(101) surface of α-cristobalite SiO2 with 4.9 Q³ silanols/nm², band of the Si-O stretch of OH bonded to Si (mixed with the bend of OH bonded to Si; motion of the slab's own bonds; 5 modes per cell) at the reacting site before the step O-H* + InMe3 → O-InMe2* + CH4, computational cell 1.6 nm² in area | GGA-PBEsol (remark: such values missed their lab check in r2SCAN+rVV10) | harmonic wavenumber (intensity-weighted mean): 905 cm-1